Simulation summary

## InBiSb2Te6 (R3m, #160)
HSE06+D3(BJ) results
theoretical E_g^dir: 0.656 eV